AgGaTeSe (Cc); r2SCAN and r2SCAN+rVV10 (remark: signs depend on the cell's orientation); electrons' part of the Pockels coefficient (r42) -5.16 pm/V; electrons' part of the Pockels coefficient (r51) 4.91 pm/V; electrons' part of the Pockels coefficient (r23) -5.20 pm/V; electrons' part of the Pockels coefficient (r13) 4.95 pm/V; electrons' part of the Pockels coefficient (r53) 1.59 pm/V; electrons' part of the Pockels coefficient (r31) 1.53 pm/V
rhombohedral MgZn2WO6 (R3, no. 146); DFT-r2SCAN (remark: signs depend on the cell's orientation); electrons' part of the Pockels coefficient (r33) 0.04 pm/V; electrons' part of the Pockels coefficient (r51) -0.29 pm/V; electrons' part of the Pockels coefficient (r13) -0.28 pm/V; electrons' part of the Pockels coefficient (r41) 0.00 pm/V; electrons' part of the Pockels coefficient (r22) -0.33 pm/V; electrons' part of the Pockels coefficient (r11) -0.37 pm/V
Pb5Zr4TiO15 (Cm); DFT-r2SCAN (remark: signs depend on the cell's orientation); electrons' part of the Pockels coefficient (r11) 0.86 pm/V; electrons' part of the Pockels coefficient (r53) 0.66 pm/V; electrons' part of the Pockels coefficient (r33) -0.24 pm/V; electrons' part of the Pockels coefficient (r42) -0.36 pm/V; electrons' part of the Pockels coefficient (r23) -0.36 pm/V; electrons' part of the Pockels coefficient (r31) 0.63 pm/V
LaInGeS4 (P21); r2SCAN and r2SCAN+rVV10 (remark: signs depend on the cell's orientation); electrons' part of the Pockels coefficient (r32) -0.83 pm/V; electrons' part of the Pockels coefficient (r22) 0.75 pm/V; electrons' part of the Pockels coefficient (r12) -0.54 pm/V; electrons' part of the Pockels coefficient (r61) -0.60 pm/V; electrons' part of the Pockels coefficient (r52) 0.49 pm/V; electrons' part of the Pockels coefficient (r43) -0.96 pm/V
ZnTe; r2SCAN and r2SCAN+rVV10 (remark: signs depend on the cell's orientation); electrons' part of the Pockels coefficient (r41) -3.48 pm/V
SrGaPO (P63mc); DFT-r2SCAN (remark: signs depend on the cell's orientation); electrons' part of the Pockels coefficient (r33) 1.12 pm/V; electrons' part of the Pockels coefficient (r51) 0.14 pm/V; electrons' part of the Pockels coefficient (r13) 0.09 pm/V
tetragonal SrCaSi2P4 (I-4, no. 82); DFT-r2SCAN (remark: signs depend on the cell's orientation); electrons' part of the Pockels coefficient (r63) -1.20 pm/V; electrons' part of the Pockels coefficient (r41) -1.36 pm/V; electrons' part of the Pockels coefficient (r13) 0.27 pm/V; electrons' part of the Pockels coefficient (r51) 0.31 pm/V
MgGaAlO4 (P4122); DFT-r2SCAN (remark: signs depend on the cell's orientation); electrons' part of the Pockels coefficient (r41) 0.00 pm/V
monoclinic Ca2MoO5 (C2, no. 5); DFT-r2SCAN (remark: signs depend on the cell's orientation); electrons' part of the Pockels coefficient (r61) 0.56 pm/V; electrons' part of the Pockels coefficient (r32) 0.52 pm/V; electrons' part of the Pockels coefficient (r43) 0.57 pm/V; electrons' part of the Pockels coefficient (r22) -1.56 pm/V; electrons' part of the Pockels coefficient (r12) 0.50 pm/V; electrons' part of the Pockels coefficient (r52) -0.05 pm/V
monoclinic Na2ZnSiO4 (Pc, no. 7); DFT-r2SCAN (remark: signs depend on the cell's orientation); electrons' part of the Pockels coefficient (r11) -0.11 pm/V; electrons' part of the Pockels coefficient (r31) 0.00 pm/V; electrons' part of the Pockels coefficient (r13) 0.14 pm/V; electrons' part of the Pockels coefficient (r42) -0.15 pm/V; electrons' part of the Pockels coefficient (r51) 0.14 pm/V; electrons' part of the Pockels coefficient (r23) -0.15 pm/V
β-BaP2O6; DFT-r2SCAN (remark: signs depend on the cell's orientation); electrons' part of the Pockels coefficient (r63) -0.04 pm/V; electrons' part of the Pockels coefficient (r52) -0.04 pm/V; electrons' part of the Pockels coefficient (r41) -0.04 pm/V
KNaSnF6 (Pna21); DFT-r2SCAN (remark: signs depend on the cell's orientation); electrons' part of the Pockels coefficient (r51) -0.03 pm/V; electrons' part of the Pockels coefficient (r13) -0.03 pm/V; electrons' part of the Pockels coefficient (r23) 0.01 pm/V; electrons' part of the Pockels coefficient (r42) 0.01 pm/V; electrons' part of the Pockels coefficient (r33) -0.02 pm/V